Simulation summary

crystal & system & functional & remark & result \\
\hline
α-cristobalite-type SiO$_2$(101) with 4.9 CH$_3$/nm² attached to surface silicon atoms & Cl atom (bonded to C of the surface) of reacted Cl2 (split into CH3Cl (with CH3 from the slab, with no bond to the surface) and Cl (on Si)), coverage = 0.61/nm2 & r2SCAN ΔSCF on r2SCAN+rVV10 geometries & not checked against measurements; other products may be lower & Cl 2p3/2 binding energy shift relative to Cl bonded to Cl in gas-phase Cl$_2$ -2.82 eV; initial-state part of the Cl 2p3/2 XPS chemical shift relative to chlorine bonded to one neighboring chlorine in Cl$_2$ vapor -2.03 eV; ΔBE_final-state(Cl 2p3/2) relative to Cl bonded to Cl in Cl$_2$(g) -0.79 eV \\
Mo(110), with half a layer of O in threefold hollows (2×1) & Cl atom (bonded to 3 Mo of the surface) of reacted SiCl4 (split into Cl3Si (on O) and Cl (on Mo)), coverage 0.89 per nm² & RPBE ΔSCF on r2SCAN+rVV10 geometries & not checked against measurements; other products may be lower & Cl 2p3/2 CLS vs. Si-bonded Cl in gas-phase SiCl$_4$ (WF of the adsorbate-free surface added) -2.58 eV \\
Ir(111) (clean surface) & Cl atom (in Cl3Si; bonded to Si; one of 2 alike) of reacted SiCl4 (split into Cl3Si (on Ir) and Cl (on Ir)), coverage = 0.98/nm2 & r2SCAN ΔSCF on r2SCAN+rVV10 geometries & not checked against measurements; other products may be lower & Cl 2p3/2 CLS vs. Si-bonded Cl in gas-phase SiCl$_4$ (WF of the adsorbate-free surface added) -2.27 eV; ΔBE_initial(Cl 2p3/2) vs. Cl bonded to Si in SiCl$_4$(g), with Φ of the adsorbate-free surface added -0.08 eV; Cl 2p3/2 BE shift due to final-state effects, referenced to Cl bound to Si in SiCl$_4$ vapor (WF of the adsorbate-free surface added to the BE) -2.19 eV \\
(2×2)-O/Ru(0001) (0.25 ML, hcp hollow) & Cl atom (in ClP; bonded to P) of reacted PCl3 (split into ClP (on O and Ru) and 2 × Cl (on Ru)), coverage = 0.99/nm2 & RPBE ΔSCF on r2SCAN+rVV10 geometries & not checked against measurements; other products may be lower & Cl 2p3/2 CLS vs. P-bonded Cl in gas-phase PCl$_3$ (WF of the adsorbate-free surface added) -2.65 eV \\
amorphous InGaZnO$_4$ with 6.9 OH groups/nm² & Cl atom (bonded to Al, and to Zn of the surface; accepting an H bond from O) of intact adsorbed AlMe2Cl, coverage = 0.86/nm2 & HSE06 ΔSCF on r2SCAN+rVV10 geometries & not checked against measurements; one small patch, and a learned potential made the glass; the surface is metastable, as it has a lower form; a bond of the surface opens & core-level Cl 2p3/2 binding-energy shift (relative to Cl bonded to Al in gaseous AlMe2Cl) -1.21 eV \\